DFT results

compound; space group; system; theory; cubic forces at classical thermal displacements percent of harmonic; four phonon percent of heat carrying phonons scattering; tunnelling percent of conductivity
NdCrOS2; C2/m; at 600 K; r2SCAN; 21; 8; 5
half-Heusler DyNiBi; -; 600 K; r2SCAN; 21; 13; 2
CaCuO2; Cmcm; at 600 K; r2SCAN; 25; 15; 15
Ge2 S3; #62; 600 K; r2SCAN+rVV10; 22; 12; 15